First-principles data

When TiVO4 in Pmn21 is calculated with GGA-PBE, the net magnetic moment is 0.17 μB/atom.